Simulation summary

Compound  System  Functional  Remark  Result
interstitial H close to the interface of a nitrided SiO2 layer on 4H-SiC(11-20)  on the a-SiO2 side, 1.4 Å from interface 1, bonds: 1 N at charge +1, 1 Si at charge -1  HISS  one site in one model; the H stays a proton, with its electrons on the stack's own atoms; its depth differs with its charge; the same calculation in HSE06 missed its lab check  spacing of the (q/q−1) and (q+1/q) charge transition levels, U_eff = ε(q/q−1) − ε(q+1/q), at q = 0 -1.72 eV
As_Ga defect near the Al2O3/In0.5Ga0.5As(001) interface with cation termination  9.3 Å into the In0.5Ga0.5As from interface 2, the lower cation-terminated (001) face of In0.5Ga0.5As against Al2O3, at a site bonded to 4 As  TASK  one site in one model; the same calculation in HSE06 missed its lab check  spacing of the (q/q−1) and (q+1/q) charge transition levels, U_eff = ε(q/q−1) − ε(q+1/q), at q = +1 0.36 eV